ZrPbSe2Te, ultrathin sheet; LDA (remark: doubtful); ionization potential: 6.09 eV
GaScN2 (R-3m); PBE; calculated bandgap: 0.86 eV
BaAl2ZrO6 (R32); PBEsol; volume per atom: 10.8 A^3/atom
Ge3SiO8 (Cmmm), +1% (001) biaxial strain; PBE; calculated direct gap E_g,dir: 1.715 eV
CdPbS2 (I4/mcm), at a pressure of 1.5 GPa; r2SCAN; volume per atom: 22.2 A^3/atom
NiPtCo2Si4 (Pm), -1% (001) biaxial strain; PBE; DOS near E_F (about ±0.2 eV): 0.309 states/eV per atom; E_strained − E_unstrained: 2.539 meV/atom; mean in-plane stress σ_∥ (positive = tensile): -3.278 GPa
L10 GaTi (P4/mmm); PBEsol; volume per atom: 15.1 A^3/atom
CoTiF6 (Fm-3m), -4.5% biaxial strain in the (001) plane, other dimensions held; AM05 (remark: not the ground state); DOS near E_F (about ±0.2 eV): 0.731 states/eV per atom; spin polarization around the Fermi energy: -100 %; largest local magnetic moment (spin contribution): 2.694 Bohr magnetons
PdPtSi2 (Pmc2_1); PBE; a-axis lattice constant: 3.558 angstrom; cell length b: 6.099 angstrom; lattice constant c: 5.629 angstrom; ρ_calc: 9.725 g/cm3; mean nearest-neighbour (NN) spacing: 2.450 angstrom; shortest Pt–neighbor distance in the first coordination shell: 2.434 angstrom
SnPbCs2Br6 (P4/mmm); HSE06@PBE; calculated bandgap: 1.67 eV
Hf2CN (P4/mmm), -2.4% biaxial strain in the (001) plane, other dimensions held; PBEsol (remark: without LO-TO splitting); highest-frequency Γ mode without LO–TO splitting: 616 cm-1
GaBaGeH (P3m1), +1.5% (11-20) biaxial strain; PBE; calculated bandgap: 0.00 eV
LuNi5Sn (Pnma); PBE; volume per atom: 14.0 A^3/atom
Sn2BiLiO6 (R3), at a pressure of 6 GPa; PBEsol; volume per atom: 12.0 A^3/atom
Ta3Mo3N4 (P4mm), +0.5% uniaxial strain along [110]; PBE; average strain perpendicular to the loading direction: -0.111 %
cubic CdSe (F-43m), uniaxial strain ε = +0.5% along [110]; PBE; E_strained − E_unstrained: 0.097 meV/atom; σ_uniaxial (tensile > 0): 0.208 GPa